First-principles data

LuAlTa2O8 (No. 65)
functional: MS1
harmonic average of the effective mass of holes over crystal directions: 2.869 mₑ

Al5P3As2 (R3m)
functional: DFT (PBEsol)
harmonic average of the effective mass of holes over crystal directions: 0.305 mₑ
isotropic shear modulus μ (Hill approximation): 43.18 GPa
VRH Young's modulus: 109.9 GPa
second-order elastic constant C11: 146.8 GPa
second-order elastic constant C12: 52.28 GPa